Relaxed structures from a DFT study of the gas-phase protolysis RhH(CO)4 + CH3C(O)OH → Rh(CH3C(O)O)(CO)4 + H2

They can include metastable forms and fragments. Learned potentials proposed many of the starting structures.

A free molecule (6 C, 3 H, 6 O and 1 Rh atoms, singlet), relaxed in ωB97X-D3(BJ):
16
pbc="F F F"
Rh 0.629 0.264 1.164
C -0.983 -0.557 -2.743
H -0.584 0.321 -3.272
H -2.017 -0.747 -3.056
H -0.347 -1.416 -3.003
C -0.922 -0.317 -1.247
O 0.286 -0.09 -0.814
O -1.93 -0.341 -0.547
C 1.048 0.602 2.969
O 1.299 0.807 4.058
C -1.328 0.078 1.658
O -2.325 0.027 2.197
C 1.316 2.036 0.528
O 1.681 3.023 0.107
C 1.776 -1.376 1.06
O 2.4 -2.315 0.941
